SnPb₂Cd₂S₅ (Cm, monoclinic); DFT (r2SCAN); CBM effective mass 0.31 mₑ
KGeTe₃ (P1̄, triclinic); DFT (r2SCAN); CBM effective mass 0.57 mₑ
Ag₄Cd₂SnGeS₈ (Pm, monoclinic); DFT (PBEsol); CBM effective mass 0.09 mₑ
Zr2TiS6 (C2/m); r2SCAN-L (remark: doubtful); CBM effective mass 0.82 mₑ